Q: What does HSE06+D3 give for ThS in Fm-3m, No. 225?
A: The a is 5.616 Å.
In experiments on it, a = 5.67 Å (NaCl type).

Q: What does PBE+U give for inverse spinel NiFe₂O₄ in Imma, No. 74?
A: The heat of formation is -1.56 eV/atom.
Measurements on NiFe2O4 (trevorite, Fd-3m) find a formation enthalpy of -258.1 kcal/mol.

Task: estimate the PBE0 result for CaNb₂O₆ in Pbcn, No. 60.
Answer: heat of formation -2.99 eV/atom
Experiment gives it a formation enthalpy of -2675.2 kJ/mol (298 K).

Q: What does rVV10 give for BaMgF₄ in Cmc2₁, No. 36?
A: The isotropic shear modulus is 31.9 GPa, the orientation-averaged Young's modulus is 81.4 GPa, the Poisson coefficient ν in the isotropic approximation is 0.275, the stiffness matrix element C11 is 137 GPa, the stiffness matrix element C12 is 36.3 GPa and the stiffness matrix element C13 is 65.8 GPa.
Experiment gives it a shear modulus of 33.18 GPa (orthorhombic, 293 K, Hill average of measured single-crystal constants, ultrasonic pulse) and a Poisson's ratio of 0.269 (orthorhombic, 293 K, Hill average of measured single-crystal constants, ultrasonic pulse).